DFT results

When a molybdenum interstitial in 4H-SiC (4H polytype, charge state 0) is calculated with r2SCAN meta-GGA (remark: such values missed their lab check), the initial-state contribution to the C 1s XPS binding-energy shift from the pristine crystal, averaged over 3 atoms 2.2 Å from the defect centre is 0.22 eV and the initial-state contribution to the C 1s XPS binding-energy shift from the pristine crystal, averaged over 3 atoms 2.3 Å from the defect centre is 0.57 eV.
We ran r2SCAN meta-GGA on an In atom (bonded to 6 O; 3.71 Å from the defect) at an O vacancy (charge +2; the missing O was bonded to 3 In; nearest metals In at 2.1 Å, In at 2.3 Å, In at 2.5 Å, In at 2.9 Å and In at 3.4 Å) in amorphous In-Ga-Zn oxide (In:Ga:Zn = 10:1:1) (remark: not checked against measurements; a learned potential made the glass; without the cell's charged background, about 0.2 eV higher per unit of positive charge; with the core hole its sign may differ) and found that its In 1s binding energy shift in the initial-state approximation, relative to the In mean in the pristine film is -0.21 eV and its initial-state indium 1s core-electron binding energy minus that of the same atom without the defect is 0.15 eV.
We ran HISS on incorporated water (one molecule, as H2O or two hydroxyls) in amorphous In-Ga-Zn-O with [In]:[Ga]:[Zn] = 1:1:4 (at a site beside a void where it rests at charge 0 as two hydroxyls, with O bonded to Zn at 2.06 Å, Zn at 2.07 Å, Zn at 2.14 Å, and O bonded to Ga at 2.02 Å, Zn at 2.03 Å, Zn at 2.24 Å) (remark: a learned potential made the glass; not checked against measurements, and a related check on crystals missed; one site in one model) and found that its ΔE(molecule → 2 OH) is -0.68 eV.
When dissociation of Cl from adsorbed SiCl₃OC(CH₃)(CHC(CH₃)(O)), leaving SiCl₂OC(CH₃)(CHC(CH₃)(O))* with Cl* also adsorbed, on the Ni/Si-terminated (111) facet of NiSi is calculated with harmonic transition-state theory on rev-vdW-DF2 (remark: this method missed its lab check on barriers; the saddle is mainly another motion than the bond's breaking), the common logarithm of the reaction probability per molecule striking the surface from the gas at 300 °C is 0.0.
When gas-phase CH₂F⁺ formation via e⁻ + CHF₂CF₂CH₂F → CHF₂CF₂ + CH₂F⁺ + 2e⁻ (parent molecule: 1,1,2,2,3-pentafluoropropane) is calculated with PBE0-D3(BJ)//ωB97X-D3(BJ), the thermochemical threshold at 0 K is 12.98 eV.
When a Si atom (bonded to N and 3 C) of intact adsorbed SiMe3(NMe2) on clean Ir(111) surface (adsorbed at a surface density of 0.98 × 10¹⁴ per cm²) is calculated with r²SCAN ΔSCF on r²SCAN+rVV10 geometries (remark: its lab check passed, but had no case like this), the Si 2p3/2 core-level binding energy (CLBE, Fermi-level reference, aligned to one measured peak) is 100.78 eV.
We ran r²SCAN+rVV10 on the reaction ZrCp(NMe2)3 → C11H22N3Zr* + H* (by C-H scission; ZrCp(NMe2)3 = (cyclopentadienyl)tris(dimethylamido)zirconium) at a full inhibitor layer of aniline (bound by aniline → C6H6N* + ½ H2; 2.0 per nm²) on clean W(110) surface (1.48 nm² supercell) and found that its reacting C-H distance at the transition state is 1.42 angstrom, its reacting H-W distance at the transition state is 1.85 angstrom and its reacting C-W distance at the transition state is 2.32 angstrom.
When an isolated pair of neutral Li and Pd atoms (lowest electronic state found, relative to the separate atoms) is calculated with scalar-relativistic MP2 (remark: not checked against measurements), the potential energy of interaction with the atoms 0.1 Å apart is 9309.6 eV, the potential energy of interaction with the atoms 0.125 Å apart is 6410.0 eV, the potential energy of interaction with the atoms 0.15 Å apart is 4643.3 eV, the potential energy of interaction with the atoms 0.2 Å apart is 2733.1 eV, the potential energy of interaction with the atoms 0.25 Å apart is 1772.4 eV and the potential energy of interaction with the atoms 0.3 Å apart is 1193.5 eV.
We ran PBEsol + harmonic transition-state theory on rescaled r²SCAN geometries and vibrations on interstitial carbon diffusion in Ni₂Al₃ (space group P-3m1) (fastest diffusion direction, in the (001) plane, p(CH₄) = p(H₂) = 1 bar, assuming a dilute solution and no compound formation) (remark: not checked against measurements) and found that its base-10 logarithm of the permeability in atoms per meter per second at 100 °C is -29.0, its base-10 logarithm of the permeability in atoms per meter per second at 400 °C is -3.7 and its base-10 logarithm of the permeability in atoms per meter per second at 800 °C is 8.3.
When the CHNH–ScSi(010) adsorption system (scandium/silicon surface termination, Miller indices in the c < a < b setting) is calculated with r²SCAN+rVV10//rev-vdW-DF2 (remark: the same calculation in rev-vdW-DF2 missed its lab check), the formation energy relative to CH₄(g), NH₃(g) and H₂(g) is 1.22 eV.
We ran LAK + Landauer transport on the fcc Rh(111)/bcc Ta(110)/fcc Rh(111) trilayer with a spacer 4 atomic planes thick (lowest layer named first, shared in-plane supercell holding 11:9:11 surface cells, peak strain 0.4%, angle between close-packed rows across the lower interface 5°, across the upper 5°, metal on both sides oriented alike) (remark: the same calculation in r2SCAN missed its lab check on sharp joins of pure metals; an idealized interface) and found that its area-normalized resistance is 1.57 fΩ m², its average electron reflection coefficient is 77.8 % and its Landauer conductance divided by cross-sectional area is 0.4942 ×10¹⁵ S/m².
When a theta-Al₂O₃ (001) slab model (space group C2/m, 6 cation layers, no substrate) (Miller indices referred to a 11.8 × 2.9 × 5.6 Å cell, 2×1 surface cell, 2 NH₃ adsorbed per 34 Å² cell on each surface) is calculated with one-shot HSE06 on r²SCAN+rVV10 orbitals and geometries (remark: not checked against measurements; sensitive to the arrangement of H), the ΔIP vs. bare film (bulk VBM reference, mean of both surfaces) is -2.03 eV.